First-principles data

AgCuHfSe$_3$ [Cmcm] by GGA-PBEsol (remark: without LO-TO splitting) -> maximum zone-center phonon frequency (no LO-TO splitting) 211 cm-1
TiNbAu [P4/nmm], P = 16 GPa by SCAN+rVV10 -> average volume per atom 16 Å³/atom
AgSc$_2$In [P4/mmm] by r²SCAN (remark: doubtful) -> mean Fermi velocity ⟨v$_F$⟩ 3.082 10⁵ m/s
FeZn$_3$Te$_4$ [P$\bar{4}$2m] by HSE -> ΔH$_f$ -0.5 eV/atom
Rb$_2$MgThSe$_4$ [P2/m] by r²SCAN (remark: without LO-TO splitting) -> maximum zone-center phonon frequency (no LO-TO splitting) 220 cm-1
Mg$_4$AuCu [I422] by r²SCAN+SOC -> DOS within ~0.2 eV of E$_F$ 0.330 states/eV per atom
Mn$_2$Ge [P6$_3$/mmc], biaxially strained by -1% in the (0001) plane by r²SCAN -> DOS within ~0.2 eV of E$_F$ 0.455 states/eV per atom, DOS spin polarization near E$_F$ -13.21 %, largest atomic spin magnetic moment 3.414 Bohr magnetons, strain energy E$_s$ 2.391 meV per atom, ⟨σ$_∥$⟩ (tension positive) -3.069 GPa
TiAuZnAl [Pmmm], fixed TiAuZnGa cell by HSE -> DOS within ~0.2 eV of E$_F$ 0.414 states/eV per atom, mean Fermi velocity ⟨v$_F$⟩ 5.677 10⁵ m/s